Crystal & System & Functional & Remark & Result \\
\hline
CF$_{2}$ on θ = 0.25 ML O (fcc hollows, 2×2) on Ir(111) & molecular adsorbate, areal density 0.98 nm⁻² & rev-vdW-DF2 & at best metastable, as a reacted form is lower in r2SCAN+rVV10 & shortest adsorbate–surface C–Ir distance 1.88 Å \\
CH$_{3}$CCH$_{2}$* on Al/Ir-terminated IrAl(110) & - & rev-vdW-DF2 & - & shortest C-Ir distance (adsorbate C, surface Ir) 2.08 Å; longest intra-adsorbate C-H bond length 1.11 Å; longest C-C bond length in the adsorbate 1.52 Å \\